the H-transfer step from adsorbed CH2CHC(CCH)CHC to the Ru(10-15) surface, CH2CHC(CCH)CHC* → CHCHC(CCH)CHC* + H* was studied in r2SCAN+rVV10//rev-vdW-DF2 (remark: not checked against measurements), where its reaction energy E_rxn, non-interacting separate adsorbates equals -0.07 eV.
the gas-phase reaction Cu(acac)(CNMe) → Cu(acac) + CNMe (CNMe: methyl isocyanide, acac: acetylacetonato) was studied in PBE0-D3(BJ), where its Cu-C bond length to the leaving ligand in the reactant equals 1.789 angstrom, its total Wiberg-Mayer bond order to the leaving ligand equals 0.67, its relaxed stretching force constant of the bond being broken equals 256 N/m, its net Bader charge on the leaving group in the reactant equals 0.00 e and its non-ZPE-corrected dissociation energy to fragments in their unrelaxed geometries equals 206 kJ mol⁻¹.
Within PBE0-D3(BJ), the gas-phase reaction [Ga(NEtMe)3]2 → 2 Ga(NEtMe)3 (remark: not checked against measurements) is found to have a dissociation enthalpy at 298 K of 164.4 kJ mol⁻¹ and a ΔS(298 K, 1 bar) for the reaction of 253 J/(mol K).
AlCpCl2 adsorbed on Al/Ir-terminated IrAl(110) was studied in detailed balance with unit sticking on optB88-vdW//rev-vdW-DF2 (remark: the same calculation in rev-vdW-DF2 missed its lab check on binding energies), where its log10(k_des/s⁻¹) at 200 °C equals -11.3, its log10(k_des/s⁻¹) at 300 °C equals -5.9 and its log10(k_des/s⁻¹) at 400 °C equals -2.2.
Ta-site Zr at a (0001) planar stacking fault (SF) in TaSi2 [P6222, hexagonal] (R = 1/6[2-1-10]) was studied in r²SCAN, where its Q_Bader(Zr), site nearest the fault plane equals 1.33 e, its nearest-neighbour distance of Zr at the site closest to the fault plane equals 2.674 angstrom, its Bader charge of Zr far from the fault equals 1.32 e, its Zr nearest-neighbour distance far from the fault plane equals 2.641 angstrom and its relaxation volume far from the fault equals 5.5 Å³.
Within B3LYP-D4/C-PCM, the first intermediate along the pathway for aqueous Ge–O cleavage by HF in GeO2 modeled as the GeCl(OH)2-OGeH3 cluster (3 further explicit waters, etchant at 1 mol/L, associative path; at this point: adduct) is found to have a Ge–O_LG distance (LG: leaving group) of 1.793 angstrom, an internuclear separation R(Ge–F) of the new bond of 1.850 angstrom and an angle between the newly formed bond and the leaving-group bond of 92 deg.
The reaction Ga* + 3 F* + Htfac(g) → Ga vacancy + GaF2(tfac)(g) + HF(g) (tfac = trifluoroacetylacetonate) at a top Ga atom (originally bonded to 3 F and 2 O) on F-terminated β-Ga2O3(010) (11.6 F/nm²) (simulation cell with a 1.37 nm² cross-section parallel to the surface) was studied in rev-vdW-DF2//r2SCAN+rVV10 (remark: r2SCAN+rVV10 missed its lab check on which materials etch; the surface is metastable, as it has a lower form), where its total reaction energy per atom removed equals 3.23 eV.
gaseous Pb(OH)⁺ (singlet, cation of: hydroxolead) was studied in ωB97X-D3(BJ), where its Hirshfeld charge on Pb equals 1.15 e and its Hirshfeld partial charge of the OH fragment equals -0.15 e.
Glide on (001) with slip vector 1/2[110] in AlN [F-43m, cubic] (d = 1.09 Å between the atomic planes on either side of the cut) was studied in r²SCAN (remark: not checked against measurements), where its γus (normal relaxation only) equals 5510 mJ/m², its fractional slip displacement at the energy maximum, relaxed only along the plane normal equals 0.5 and its peak restoring shear stress from the GSFE curve, normal-only relaxation equals 57.29 GPa.
Interstitial Y in diamond cubic Si [Fd-3m] (in its lowest form at each charge) was studied in HSE06 (remark: the spin is unsure), where its ΔE^f (q = 0, hydrostatic, ΔV/V0 = -1.5%) equals 188 meV, its ΔE^f (q = 0, hydrostatic, ΔV/V0 = +1.5%) equals -182 meV, its formation energy relative to the unstrained crystal at -2% biaxial strain in the (001) plane, most stable orientation, defect charge 0 equals 320 meV, its E_form(ε = -1%) − E_form(ε = 0), uniaxial σ ∥ [110], q = 0, lowest-energy orientation equals 64 meV and its E_form(ε = +1%) − E_form(ε = 0), uniaxial σ ∥ [110], q = 0, lowest-energy orientation equals -81 meV.
HfO2:(Y,Nb) in the polar Pca2₁ phase, on 6.25% and 6.25% of cation sites respectively ((001) film, equibiaxial strain -2%, one SQS realization, cell contents Hf28Y2Nb2O64) was studied in GGA-PBEsol (remark: not checked against measurements), where its a-axis length equals 5.131 angstrom, its unit-cell parameter b equals 4.929 angstrom and its lattice constant c equals 5.124 angstrom.
Within transition-state theory on r2SCAN+rVV10, the reaction OH* + iPrOH → OiPr* + H2O (iPrOH = isopropanol) on methylated amorphous SiO2 (a model of SiOCH), with 2.8 Si-CH3 and 1.4 OH per nm² (1.45 nm² cell, gas at 10 Pa) (remark: this method missed its lab check on sticking probabilities; one patch of a glass that a learned potential made; the slab may have a lower form) is found to have a log10 of the site-normalised net rate (s⁻¹) at 150 °C, parallel reactions not considered of -7.2, a log10 of the site-normalised net rate (s⁻¹) at 250 °C, parallel reactions not considered of -6.1, a log10 of the site-normalised net rate (s⁻¹) at 350 °C, parallel reactions not considered of -5.3 and a log10 of the site-normalised net rate (s⁻¹) at 450 °C, parallel reactions not considered of -4.7.
Within scalar-relativistic MP2, an isolated neutral Ru–I atom pair (lowest-energy state found, with respect to the isolated atoms) (remark: not checked against measurements) is found to have an interaction energy ΔE_int at 2.4 Å of -2.896 eV.
Within PBEsol on HSE06 geometries, a P(Si)-V(N) pair in beta-Si3N4 (charge -1, spin 1/2, on the N site with 3 Si at a mean 1.74 Å, about C1 symmetry, nucleus: Si with 3 N at 1.78 to 1.83 Å, 2.82 Å from the atom with the most spin) (remark: this charge is never the stable one; the isotropic part lacks core polarization) is found to have a ²⁹Si isotropic hyperfine coupling constant of -375 MHz and a ²⁹Si anisotropic hyperfine parameter b (with A∥ = a + 2b) of -18.0 MHz.
Within HSE06, defect complex of N_O and H near the interface of amorphous HfO2 on amorphous InGaZn4O7 (distance from interface 1 into the amorphous InGaZn4O7: 2.7 Å) (remark: one site in one model; the passivant doesn't stay bonded at the defect; this method missed its lab check) is found to have a Fermi contact coupling of 14N at the atom carrying the most spin, charge state +4 of 22.1 MHz.
Si(i) in 4H-SiC [P63mc, hexagonal] (4H polytype, charge -1, spin 1/2, about C1 symmetry, nucleus: Si with 4 C at 1.88 to 1.92 Å, 2.91 Å from the atom with the most spin) was studied in HSE06 (remark: this charge is never the stable one), where its ∫(ρ↑ − ρ↓) dV over the atom's Voronoi cell equals 0.047 electrons, its p-projected spin magnetization within the atom's PAW sphere equals 0.001 electrons and its d-orbital spin population in the atom's PAW sphere equals 0.010 electrons.